## Ba3Ga4O9 (#2), conduction-band electrons
r2SCAN + spin-orbit coupling results
Seebeck coefficient at 900 K (doping 1e+18 per cm³): -516 μV/K
Seebeck coefficient at 900 K (doping 1e+19 per cm³): -320 μV/K
Seebeck coefficient at 900 K (doping 1e+20 per cm³): -142 μV/K

## Sr3LaP3 (#198), holes
r2SCAN + spin-orbit coupling results
Seebeck coefficient at 900 K (doping 1e+18 per cm³): 637 μV/K
Seebeck coefficient at 900 K (doping 1e+19 per cm³): 440 μV/K
Seebeck coefficient at 900 K (doping 1e+20 per cm³): 247 μV/K
Seebeck coefficient at 900 K (doping 1e+21 per cm³): 80 μV/K